{"compound": "bare W(110)", "system": "(cyclopentadienyl)tris(dimethylamido)hafnium adsorbed on a full inhibitor layer of trichloro(propyl)silane (bound by Si(nPr)Cl3 → SiC3H7* + 3 Cl*; 1.3 per nm²), less one molecule per cell,, 1.48 nm² cell, gas at 10 Pa", "method": "transition-state theory on rev-vdW-DF2//r2SCAN+rVV10", "remark": "not checked against measurements; the inhibitors move aside, over an unknown barrier; with estimated vibrations", "log10 θ_mol,eq (fractional, non-reactive) at 250 °C": 0.0}
{"compound": "gaseous SiHF2⁺", "system": "singlet, cation of: difluorosilyl radical", "method": "ωB97X-D3(BJ)", "zero-point energy [eV]": 0.386}
{"compound": "a parallel bilayer of HfS2 on ZrS2 in AbC CaB stacking", "system": "sites lettered from the bottom, anions in capitals, strained to a common lattice", "method": "r2SCAN+rVV10", "remark": "not checked against measurements", "total energy relative to the AbC AbC-stacked bilayer [meV per unit cell]": 73.41, "interlayer gap Δz between the interfacial atomic planes [Å]": 3.578, "potential step (top vacuum minus bottom vacuum) [mV]": 28.1}
{"compound": "monoclinic zirconia", "space_group": "P2₁/c, no. 14", "system": "(Oᵢ–Oᵢ) defect complex, charge +1, spin 1/2, about C1 symmetry, nucleus: O with 3 Zr at 2.06 to 2.14 Å and 1 O at 2.28 Å, 2.28 Å from the atom with the most spin", "method": "r2SCAN on HSE06 geometries", "CQ(¹⁷O) [MHz]": 1.15, "∫(ρ↑ − ρ↓) dV over the atom's Voronoi cell [electrons]": 0.118}
{"compound": "the gas-phase dissociation RhO(OH)⁻ → RhO⁻ + OH", "method": "ωB97M-V//ωB97X-D3(BJ)", "remark": "not checked against measurements", "ΔE_diss(0 K) [eV]": 4.17}
{"compound": "Nb4N3", "space_group": "I4/mmm", "system": "W migration by the vacancy mechanism, on Nb's site, paired with a vacancy of Nb", "method": "optB86b-vdW on r2SCAN geometries", "remark": "not checked against measurements; activation energies built on it missed their lab check", "migration barrier within the (001) plane [eV]": 3.64, "upper limit on the migration energy for diffusion in all three dimensions [eV]": 4.63, "peak energy of the highest impurity–vacancy exchange step, measured from the most strongly bound impurity–vacancy pair [eV]": 3.64}
{"compound": "dissociative electron ionisation of an isolated AuCl(N₂) molecule into AuCl⁺, neutral N₂ and 2 outgoing electrons", "method": "B2GP-PLYP-D3(BJ)//ωB97X-D3(BJ)", "remark": "not checked against measurements", "thermodynamic energy threshold E_thr at 0 K [eV]": 11.67}
{"compound": "gas-phase dissociative ionization e⁻ + BCl3(thf) → BCl2(thf)⁺ + Cl + 2 e⁻", "system": "thf: tetrahydrofuran", "method": "PBE0-D3(BJ)//ωB97X-D3(BJ)", "remark": "not checked against measurements", "thermodynamic energy threshold E_thr at 0 K [eV]": 9.82}
{"compound": "polar o-phase (Pca21) Hf₀.₅Zr₀.₅O₂ (100) film with 6 layers of metal ions and vacuum on both sides", "system": "[001] polar axis, layer-by-layer Hf/Zr ordering, adsorbate-free (2×1) cell", "method": "r2SCAN+rVV10", "remark": "not checked against measurements", "mean metal–ligand bond distance ⟨d⟩ in metal layer 1 numbered from the positive polar face [Å]": 2.052, "mean metal–ligand bond distance ⟨d⟩ in metal layer 2 numbered from the positive polar face [Å]": 2.113, "mean metal–ligand bond distance ⟨d⟩ in metal layer 3 numbered from the positive polar face [Å]": 2.128, "mean metal–ligand bond distance ⟨d⟩ in metal layer 4 numbered from the positive polar face [Å]": 2.130, "mean metal–ligand bond distance ⟨d⟩ in metal layer 5 numbered from the positive polar face [Å]": 2.121, "mean metal–ligand bond distance ⟨d⟩ in metal layer 6 numbered from the positive polar face [Å]": 2.034}
{"compound": "ruthenium film strained to the in-plane lattice constant of bare ZrN(100)", "method": "rev-vdW-DF2", "remark": "the same calculation in r2SCAN+rVV10 missed its lab check on wetting; a stack has a lower form in a 2×2 cell", "per-atom energy of added monolayer 2 with the unstrained bulk metal as zero [eV]": 0.30, "per-atom energy of added monolayer 3 with the unstrained bulk metal as zero [eV]": 0.27}
{"compound": "missing O atom near the interface of amorphous SiO₂ with amorphous InGaZnO₄", "system": "6.3 Å into the amorphous InGaZnO4 from interface 2, total charge 0, reaction: the O vacancy + H2 → 2 H on its cations", "method": "DFT-HSE06", "remark": "one path at one site in one model; an end point may not be fully relaxed; more than one step, with one saddle converged; not checked against measurements", "relative energy of the transition state (zero: separated neutral site and H₂ gas molecule) [eV]": 1.38}
{"compound": "wurtzite AlN with Mg on 25% of the cation sites and Ta on 12.5% of the cation sites", "system": "stress-free, one quasi-random Al30Mg12Ta6N48 cell, single domain", "method": "DFT-HSE06", "remark": "not checked against measurements", "elastic constant C11 [GPa]": 308, "elastic constant C12 [GPa]": 129, "elastic constant C13 [GPa]": 111, "elastic constant C33 [GPa]": 229, "elastic constant C44 [GPa]": 96}
{"compound": "ZrO₂ in the tetragonal P42/nmc structure with Sr replacing 3.12% of the cations, charge-balanced by vacancies on 1.56% of the O sites", "system": "in-plane cell vectors of the polar phase's (111) plane scaled by -2% biaxial strain, own orientation of lowest energy, one special quasi-random Zr₃₁SrO₆₃ cell", "method": "r2SCAN+rVV10", "remark": "not checked against measurements", "pseudocubic lattice parameter, shortest axis [Å]": 5.093, "intermediate pseudo-cubic cell parameter [Å]": 5.096, "length of the longest pseudocubic cell edge [Å]": 5.209}
{"compound": "RuAl (ruthenium aluminide)", "space_group": "Pm3̄m, no. 221", "system": "randomly distributed N interstitials, mean over directions with stationary atoms, 2.8 defects for every 100 sites of the host lattice", "method": "LDA + Kubo-Greenwood on PBEsol geometries", "remark": "not checked against measurements", "residual (zero-temperature) resistivity [μΩ-cm]": 11.1, "concentration-normalised residual resistivity of the defects [μΩ cm per % of sites]": 3.9}
{"compound": "the reaction Al(CH3)(Cp)* → Al(CH3)* + (Cp)* on Al/Ir-terminated IrAl(110)", "method": "optB88-vdW//rev-vdW-DF2", "remark": "the same calculation in rev-vdW-DF2 missed its lab check", "ETS − EIS, with the adsorbed reactant as initial state [eV]": 0.36}
{"compound": "gas-phase reaction MoOCl4 + Si(OH)(OSiH3)3 → MoO(OH)Cl3 + SiCl(OSiH3)3", "system": "second reactant: a molecular model of a lone silanol; surface modeled: silica", "method": "PBE0-D3(BJ)//ωB97X-D3(BJ)", "remark": "not checked against measurements", "H(products) − H(reactants) at 298 K [kJ mol⁻¹]": 16.3}
{"compound": "amorphous InGaZnO₄ quenched at 3 K/ps", "system": "Zn atom (bonded to 5 O; 3.22 Å from the defect) at an O vacancy (charge +2; the missing O was bonded to 1 In, 1 Ga and 1 Zn; nearest metals Ga at 2.2 Å, In at 2.3 Å, Zn at 2.3 Å, Zn at 2.7 Å and Zn at 3.2 Å)", "method": "HSE06 on r2SCAN geometries", "remark": "such values missed their lab check; a learned potential made the glass", "⁶⁷Zn quadrupolar coupling constant C_Q [MHz]": -11.5}
{"compound": "H interstitial near the amorphous HfO₂/amorphous InGaZnO₄ interface", "system": "0.5 Å from interface 1 on the amorphous HfO₂ side, bonded to 1 O when charged +1 and to 1 In + 1 Zn when charged -1, EF at the valence-band top of amorphous InGaZnO₄, relative to molecular H₂", "method": "DFT-HSE06", "remark": "one site in one model; not checked against measurements", "formation energy for a defect charge of +1 [eV]": -3.36, "formation energy for a defect charge of -1 [eV]": 4.37}
{"compound": "tetragonal (P42/nmc) ZrO₂ co-doped with 3.12 at.% Mg and 3.12 at.% Mo (cation basis)", "system": "σ = 0, single SQS configuration, Zr₃₀MgMoO₆₄", "method": "DFT-HSE06", "remark": "not checked against measurements", "average ion-clamped dielectric constant ε∞": 4.72}
{"compound": "amorphous SiO₂ with a methylated surface, used as a model of SiOCH, having 2.8 Si-CH₃ and 1.4 OH per square nanometer", "system": "reaction O-H* + EtI → O-C2H5* + HI (EtI = iodoethane), slab cell with a surface area of 1.45 nm²", "method": "r2SCAN+rVV10", "remark": "one patch of a glass that a learned potential made; the slab may have a lower form", "newly formed C-O bond length in the product [Å]": 1.43}
{"compound": "N_O in amorphous In-Ga oxide (In:Ga = 1:1)", "system": "O site originally coordinated by Ga (1.83 Å) and two In (2.09 and 2.10 Å)", "method": "DFT-HSE06", "remark": "a learned potential made the glass; not checked against measurements, and a related check on crystals missed; a single hole may be bound too weakly; one site in one model; includes a lasting rearrangement of the glass", "Ec − ε(0/+) [eV]": 1.91, "ε(0/+) − Ev [eV]": 0.59}
{"compound": "TiN(111), with a full layer of O in the places of the next N, and H on one O in three, carrying the product of O-H* + MoO2Cl2 → O-MoO2Cl* + HCl", "system": "reaction MoO2Cl* + H2 → MoHO2* + HCl, slab cell with a surface area of 0.93 nm²", "method": "r2SCAN+rVV10", "remark": "not checked against measurements", "reaction energy including product desorption, relative to the separated reactants [eV]": 1.40}
{"compound": "near-interface O vacancy in Al₂O₃/Al₀.₂₅Ga₀.₇₅N(0001)", "system": "0.8 Å into the amorphous Al2O3 from interface 1, the Ga face, (0001), of Al0.25Ga0.75N against Al2O3, total charge 0, reaction: the O vacancy + H2 → 2 H on its cations", "method": "r2SCAN + harmonic transition-state theory", "remark": "one path at one site in one model; an end point may not be fully relaxed; more than one step, with one saddle converged; the path dips below its end; the products have a lower arrangement; only H's modes are counted; no tunnelling; not checked against measurements", "kr,H/kr,D at 125 °C": 3.2, "kr,H/kr,D at 400 °C": 2.1}
{"compound": "amorphous Si₃N₄ substrate covered with NH₂ at 4.3 per nm² and NH at 4.3 per nm²", "system": "etch step (*N)3Si(NH2) + HF(g) → (*N)2SiF(NH2) + *NH (HF breaking the Si-N back bond, with a neighbouring group of the surface as the proton's relay), scission of the 1.77 Å bond at the Si with starting Si-N bonds of 1.72, 1.75, 1.77 and 1.77 Å, in-plane cell area 1.16 nm²", "method": "r2SCAN+rVV10", "remark": "one patch of a glass that a learned potential made; one site of one small amorphous model; the saddle covers only a later part of the step; the surface is metastable, as it has a lower form", "TS imag. freq. (lower limit) [cm⁻¹]": 1481}